DFT results

When neutral antisite As on the Al sublattice (site 2 of 4) in ordered In₀.₅Al₀.₅As₀.₂₅Sb₀.₇₅ (Cm, no. 8) (48-atom cell) is calculated with SCAN+rVV10 (remark: doubtful), the net spin moment of the cell is 0.206 μB and the largest spin moment on one atom is 0.012 μB.
We ran PBEsol on the (10-10) surface of Zr3In (P63/mmc) (10.8 Å film) and found that its work function is 3.45 eV.